Computed values

- zinc-blende SiGe, point defect Mn_i, an ordered alloy, charge 0, spin 3/2, about C3v symmetry, nucleus: Si with 4 Ge at 2.38 to 2.40 Å, 4.64 Å from the atom with the most spin, mean of 3 alike: DD-PBE0 on HSE06 geometries (remark: the ground state is unsure) net spin on the atom (in its Voronoi cell) 0.000 electrons
- 4H-silicon carbide (P63mc, #186), point defect Pt_Si, 4H polytype, charge 0, spin 1, on the hexagonal site of Si, about Cs symmetry, nucleus: C with 3 Si at 1.85 to 1.86 Å and 1 Pt at 2.06 Å, 2.06 Å from the atom with the most spin: r2SCAN on HSE06 geometries (remark: the ground state is unsure) net spin on the atom (in its Voronoi cell) 0.263 electrons
- monoclinic hafnia (P21/c, #14), (Ta_Hf + Zr_Hf) complex, charge 0, spin 1/2, about C1 symmetry, nucleus: Ta with 7 O at 2.01 to 2.23 Å, part of the defect and with the most spin: HSE06 net spin on the atom (in its Voronoi cell) 0.683 electrons, net s spin on the atom (in its PAW sphere) 0.079 electrons, net p spin on the atom (in its PAW sphere) 0.002 electrons, net d spin on the atom (in its PAW sphere) 0.675 electrons, net f spin on the atom (in its PAW sphere) 0.001 electrons
- aluminum nitride (AlN), point defect Mn_Al, charge +2, spin 1, about C3v symmetry, nucleus: Mn with 4 N at 1.80 to 1.81 Å, part of the defect and with the most spin: DD-PBE0 on HSE06 geometries net spin on the atom (in its Voronoi cell) 2.170 electrons
- sinoite (disilicon dinitride oxide), point defect Ni_Si, charge 0, spin 2, about C1 symmetry, nucleus: Si with 1 O at 1.61 Å and 3 N at 1.71 to 1.76 Å, 3.1 Å from the atom with the most spin: PBEsol on HSE06 geometries net spin on the atom (in its Voronoi cell) 0.011 electrons
- germanium (Ge), point defect Zn_i, at the measured lattice, charge +1, spin 1/2, about Td symmetry, nucleus: Ge with 4 Ge at 2.45 to 2.51 Å and 1 Zn at 2.87 Å, 2.87 Å from the atom with the most spin, mean of 6 alike: PBEsol on HSE06 geometries (remark: probably depends on the cell's size) net spin on the atom (in its Voronoi cell) 0.012 electrons
- zinc-blende boron nitride, (Si_B + Si_B) complex, charge +1, spin 1/2, about C2v symmetry, nucleus: Si with 4 N at 1.70 to 1.73 Å, part of the defect and with the most spin, mean of 2 alike: PBEsol on HSE06 geometries net spin on the atom (in its Voronoi cell) 0.187 electrons
- alpha-aluminum oxide, point defect Ru_i, charge -1, spin 1/2, about C1 symmetry, nucleus: Ru with 4 O at 2.01 to 2.52 Å and 3 Al at 2.19 to 2.28 Å, part of the defect and with the most spin: PBEsol on HSE06 geometries (remark: this charge is never the stable one) net spin on the atom (in its Voronoi cell) 0.664 electrons
- gallium nitride (GaN), (Mn_Ga + F_i) complex, charge +2, spin 1/2, about Cs symmetry, nucleus: Ga with 4 N at 1.93 to 1.99 Å, 3.19 Å from the atom with the most spin, mean of 2 alike: DD-PBE0 on HSE06 geometries (remark: may be spin-contaminated) net spin on the atom (in its Voronoi cell) 0.008 electrons
- A-type lanthana, (Ge_La + Si_La) complex, charge +1, spin 1/2, about C1 symmetry, nucleus: Si with 4 O at 1.64 to 1.67 Å and 2 La at 3.24 to 3.25 Å, part of the defect, 3.73 Å from the atom with the most spin: HSE06 (remark: this charge is never the stable one) net spin on the atom (in its Voronoi cell) 0.001 electrons, net d spin on the atom (in its PAW sphere) 0.001 electrons
- beta-silicon nitride, point defect Tc_Si, charge +2, spin 1/2, about Cs symmetry, nucleus: Tc with 4 N at 1.82 to 1.85 Å, part of the defect and with the most spin: PBEsol on HSE06 geometries net spin on the atom (in its Voronoi cell) 0.598 electrons
- magnesium oxide (MgO), point defect Co_Mg, charge +2, spin 1/2, about D3d symmetry, nucleus: Co with 6 O at 1.92 Å, part of the defect and with the most spin: PBEsol on HSE06 geometries (remark: a mean over unlike nuclei or directions; another electronic state than HSE06's) net spin on the atom (in its Voronoi cell) 0.805 electrons
- α-quartz SiO2 (P3221), Ga on Si's site next to interstitial K, charge +1, spin 1/2, about C1 symmetry, nucleus: O with 1 Si at 1.62 Å, 1 Ga at 1.81 Å and 1 K at 2.77 Å, 2.47 Å from the atom with the most spin: r2SCAN on HSE06 geometries (remark: HSE06, which gave the structure, may spread the hole too far) net spin on the atom (in its Voronoi cell) 0.249 electrons
- ZrSiO4 (I41/amd), vacancy of O next to a vacancy of Si, charge -3, spin 1/2, about Cs symmetry, nucleus: Si with 4 O at 1.63 to 1.64 Å, 2.93 Å from the atom with the most spin: r2SCAN on HSE06 geometries net spin on the atom (in its Voronoi cell) 0.007 electrons
- HZO (HfZrO4) (Pc, #7), (Ga_Hf + Y_Hf) complex, polar orthorhombic phase, Hf and Zr in alternate (001) planes, charge -1, spin 1/2, about C1 symmetry, nucleus: Hf with 7 O at 2.05 to 2.24 Å, 3.64 Å from the atom with the most spin: DD-PBE0 on HSE06 geometries (remark: a lower, rearranged state exists) net spin on the atom (in its Voronoi cell) -0.002 electrons
- antiferrodistortive STO, point defect Co_Ti, charge -2, spin 3/2, about Ci symmetry, nucleus: Ti with 6 O at 1.82 to 2.05 Å, 3.85 Å from the atom with the most spin, mean of 2 alike: r2SCAN on HSE06 geometries (remark: some of the distortion may be the host's own) net spin on the atom (in its Voronoi cell) 0.007 electrons
- baddeleyite (zirconium dioxide), (Cl_O + F_O) complex, charge +1, spin 1/2, on the O site with 3 Zr at a mean 2.09 Å and the O site with 3 Zr at a mean 2.09 Å, about C1 symmetry, nucleus: Zr with 5 O at 2.11 to 2.21 Å, 1 F at 2.30 Å and 1 Cl at 2.45 Å, with the most spin: DD-PBE0 on HSE06 geometries net spin on the atom (in its Voronoi cell) 0.455 electrons
- diamond (carbon), point defect Na_C, charge -1, spin 1, about C2v symmetry, nucleus: C with 4 C at 1.52 to 1.55 Å, 2.25 Å from the atom with the most spin, mean of 4 alike: r2SCAN on HSE06 geometries net spin on the atom (in its Voronoi cell) 0.038 electrons
- C-type yttria, (N_O + N_O) complex, charge +3, spin 1/2, about C1 symmetry, nucleus: Y with 5 O at 2.13 to 2.29 Å and 1 N at 2.58 Å, 2.58 Å from the atom with the most spin: r2SCAN on HSE06 geometries net spin on the atom (in its Voronoi cell) 0.015 electrons
- diamond cubic Si (Fd-3m), B on Si's site next to interstitial Ni, charge 0, spin 1/2, about Cs symmetry, nucleus: Si with 4 Si at 2.35 to 2.38 Å, 4.4 Å from the atom with the most spin, mean of 2 alike: DD-PBE0 on HSE06 geometries (remark: another electronic state than HSE06's) net spin on the atom (in its Voronoi cell) 0.003 electrons
- gallium arsenide (GaAs), point defect Fe_i, charge +2, spin 2, about C3v symmetry, nucleus: Ga with 4 As at 2.43 to 2.55 Å, 5.02 Å from the atom with the most spin, mean of 3 alike: PBEsol on HSE06 geometries net spin on the atom (in its Voronoi cell) 0.021 electrons
- zinc-blende GaP (F-43m), Sb on Ga's site, charge -1, spin 1/2, about C3v symmetry, nucleus: P with 4 Ga at 2.34 to 2.36 Å, 5.51 Å from the atom with the most spin, mean of 3 alike: PBEsol on HSE06 geometries net spin on the atom (in its Voronoi cell) 0.010 electrons
- zircon-type hafnium silicate, point defect Mn_Hf, charge +1, spin 2, about Cs symmetry, nucleus: Hf with 8 O at 2.06 to 2.38 Å, 3.9 Å from the atom with the most spin: r2SCAN on HSE06 geometries (remark: the ground state is unsure) net spin on the atom (in its Voronoi cell) -0.009 electrons